First-principles data

Pd9CuSn2 (space group P4/mmm) by PET-OMat-S (machine-learned potential) (remark: without LO-TO splitting) → highest Γ-point phonon frequency 201 1/cm